RPBE//r2SCAN+rVV10 gives the etch step (*Ge)2(*SiH)SiF + HF(g) + H2O(g) → (*Ge)2SiF2 + *SiH2 + H2O(g) (HF breaking the Si-Si dimer bond, with H2O as the proton's relay; Ge in place of two of the site's Si neighbours) on Si(100)-(2×1):H with one H on each dimer atom (surface unit cell of 1.18 nm²) (remark: not checked against measurements) a joint adsorption energy of both molecules prior to reaction, with negative values for bound states of -0.30 eV, an energy change of reaction, separated reactants to products after desorption of -0.97 eV, a ΔE_rxn (separated reactants → adsorbed products, before desorption) of -0.90 eV and an energy of the desorbed gaseous product relative to its adsorbed state of -0.07 eV.